{"compound": "clean (101̄0) surface of GaN", "system": "surface Ga atom (bonded to 3 N, and to O of the adsorbate; 0.1 Å above the adsorbate-free surface's top heavy atom) beside reacted RuO4 (split into O3Ru (on Ga and N) and O (on Ga)), coverage = 1.01/nm2", "method": "r²SCAN ΔSCF on r²SCAN+rVV10 geometries", "remark": "its lab check passed, but had no case like this; other products may be lower", "initial-state Ga 2p3/2 chemical shift referenced to the substrate signal [eV]": 0.76}